{"compound": "Zn2Cr4CS", "space_group": "P-3m1", "method": "DFT-r2SCAN", "remark": "not the ground state; doubtful: it relaxed to a cell whose proportions differ from the given one's by over 8%", "elastic stiffness constant C13 [GPa]": 44.12, "elastic stiffness constant C33 [GPa]": 175.9, "elastic stiffness constant C44 [GPa]": 68.09, "largest on-site spin moment [Bohr magnetons]": 3.009, "νH": 0.211, "longitudinal sound speed in the polycrystalline material [km s⁻¹]": 5.439}
{"compound": "Sb2Ga2S5Se", "space_group": "C2", "method": "WC", "remark": "doubtful: it includes the strain energy of another functional's geometry", "ΔHf [eV atom⁻¹]": -0.3}
{"compound": "KInBr3", "space_group": "R-3", "system": "on the lattice of KInCl3", "method": "DD-PBE0", "calculated minimum direct band gap [eV]": 2.172}
{"compound": "GaHgCsF6", "space_group": "P312", "system": "+4.5% shear strain between [11-20] and [1-100]", "method": "DFT-PBEsol", "conduction-band effective mass [m_e]": 0.73}
{"compound": "Mg4SSe2Te", "space_group": "C222", "system": "+1.6% uniaxial strain along [001]", "method": "DFT-r2SCAN", "hole eff. mass (directional harmonic avg.) [m_e]": 1.415, "elastic strain energy [meV/atom]": 0.600, "σ (uniaxial, tension positive) [GPa]": 0.468}
{"compound": "TaPd", "space_group": "P4/nmm", "system": "+2% uniaxial strain along [100], other dimensions held", "method": "DFT-HSE06", "density of states within about 0.2 eV of the Fermi energy [states/eV per atom]": 0.349, "Fermi velocity averaged over the Fermi surface [10⁵ m/s]": 6.900}
{"compound": "Hf5RhCo4", "space_group": "P4/mmm", "method": "r2SCAN-L", "remark": "doubtful: it includes the strain energy of another functional's geometry", "ΔHf [eV atom⁻¹]": -0.4}
{"compound": "GdSn", "space_group": "Pm-3m", "system": "on the lattice of LaSn", "method": "DFT-HSE06", "net spin moment [μB/atom]": 3.7}
{"compound": "CaRb2Se2O8", "space_group": "R-3m", "method": "DFT-PBEsol", "incompressibility [GPa]": 43}
{"compound": "scheelite-type SrMoO4", "space_group": "I41/a", "system": "at 12 GPa", "method": "vdW-DF2", "calculated band gap [eV]": 3.5}
{"compound": "Co5NbTi4", "space_group": "P4/mmm", "system": "at 16 GPa", "method": "WC", "remark": "doubtful", "density of states within about 0.2 eV of the Fermi energy [states/eV per atom]": 1.017, "largest on-site spin moment [Bohr magnetons]": 0.517}
{"compound": "La6P2SbAs3", "space_group": "Cm", "method": "DFT-r2SCAN", "mean bond length between the La site and its 6 nearest neighbours [Å]": 3.110}
{"compound": "Sn3Ge7Si2", "space_group": "Cm", "system": "+2% biaxial strain in the (010) plane", "method": "DFT-PBEsol", "density of states within about 0.4 eV of the Fermi energy [states/eV per atom]": 0.180, "elastic strain energy [meV/atom]": 6.740, "mean biaxial stress (tension positive) [GPa]": 2.168}
{"compound": "Ba4P2S", "space_group": "Fd-3m", "method": "PET-OMAD-S (machine-learned potential)", "atomic volume [Å3/atom]": 41}
{"compound": "SnGaPt2Ca", "space_group": "P4/nmm", "method": "DFT-PBEsol", "ΔHf [eV atom⁻¹]": -0.8}
{"compound": "SiC", "space_group": "P-4m2", "method": "DFT-PBEsol", "ΔHf [eV atom⁻¹]": 0.5, "experiment": "SiC (phase not stated): formation enthalpy = -15 kcal/mol (298 K)"}
{"compound": "La2LuYO6", "space_group": "P-3m1", "method": "SCAN", "remark": "doubtful", "hole eff. mass (directional harmonic avg.) [m_e]": 5.349}
{"compound": "SnAl2GeO7", "space_group": "Cm", "method": "SG4", "atomic volume [Å3/atom]": 12}
{"compound": "IrW3", "space_group": "Pm-3n", "method": "SOGGA", "νH": 0.310, "longitudinal sound speed in the polycrystalline material [km s⁻¹]": 5.224, "polycrystalline shear wave velocity [km s⁻¹]": 2.742, "Debye temperature ΘD from the average sound velocity [K]": 367.9}
{"compound": "ScAuAl", "space_group": "P-62m", "system": "on the lattice of ScAuIn", "method": "HSE12s", "density of states within about 0.2 eV of the Fermi energy [states/eV per atom]": 0.222}
{"compound": "NiHf2Si2", "space_group": "C2/m", "method": "DFT-r2SCAN", "ΔHf [eV atom⁻¹]": -0.9}
{"compound": "MoTeSe", "space_group": "Pmn2_1", "method": "DFT-PBEsol", "atomic volume [Å3/atom]": 21}
{"compound": "Zn12Mn", "space_group": "Im-3", "method": "PET-OMat-S (machine-learned potential)", "remark": "without LO-TO splitting", "highest phonon wavenumber at q = 0 (without LO–TO splitting) [cm-1]": 223}
{"compound": "Ni3Se", "space_group": "Cmcm", "method": "MACE-MPA-0 (machine-learned potential)", "remark": "without LO-TO splitting", "highest phonon wavenumber at q = 0 (without LO–TO splitting) [cm-1]": 298}
{"compound": "Al2AgTe4", "space_group": "P-42m", "method": "DFT-r2SCAN", "unit-cell parameter a [Å]": 5.772, "c [Å]": 6.716, "density [g cm⁻³]": 4.988, "⟨dNN⟩ [Å]": 2.653}
{"compound": "Al3In3N4As2", "space_group": "P3m1", "method": "PBEsol+D3", "density of states within about 0.4 eV of the Fermi energy [states/eV per atom]": 0.147}
{"compound": "PdAu5Ag4", "space_group": "P2/m", "method": "PET-OMat-S (machine-learned potential)", "atomic volume [Å3/atom]": 18}
{"compound": "PtMoNb2", "space_group": "P4/mmm", "method": "DFT-PBEsol", "density of states within about 0.2 eV of the Fermi energy [states/eV per atom]": 0.891, "Fermi velocity averaged over the Fermi surface [10⁵ m/s]": 3.971}
{"compound": "Al3GaB2N6", "space_group": "P3m1", "system": "at 2.5 GPa", "method": "HSE06@PBE", "calculated band gap [eV]": 5.1}
{"compound": "TaBiS4", "space_group": "P2/m", "method": "r2SCAN+D3(BJ)", "isotropic shear modulus μ (Hill approximation) [GPa]": 25.46, "E_VRH [GPa]": 61.84, "νH": 0.214}
{"compound": "CdAg2SiS2Se2", "space_group": "C2", "method": "DFT-PBEsol", "hole eff. mass (directional harmonic avg.) [m_e]": 0.992, "isotropic shear modulus μ (Hill approximation) [GPa]": 16.61, "E_VRH [GPa]": 45.60, "median of the energy distribution of optical transitions [eV]": 4.611, "νH": 0.373}
{"compound": "Al2CoIr2MnZr2", "space_group": "P-4m2", "method": "DFT-PBEsol", "remark": "doubtful", "density of states within about 0.2 eV of the Fermi energy [states/eV per atom]": 0.433, "largest on-site spin moment [Bohr magnetons]": 0.774}